Computed values

- clean (010) surface of β-Ga2O3, surface Ga atom (bonded to 5 O; 1.7 Å below the adsorbate-free surface's top heavy atom) beside reacted HCl (split into Cl (on Ga) and H (on O)), coverage 0.73 per nm²: r2SCAN+rVV10 (remark: the surface is metastable, as it has a lower form; other products may be lower) shortest Ga-O bond distance 1.86 Å, longest Ga–O bond 2.10 Å